Computed values

Formula & Method & Remark & Hf-N bond length within the adsorbate [Å] & Longest N-H bond length within the adsorbate [Å] \\
\hline
adsorbed Hf(NH$_{2}$)(HI)I$_{2}$ on Hf/N-terminated HfN(100) & rev-vdW-DF2 & the program warned about an electronic state & 2.19 & 1.03 \\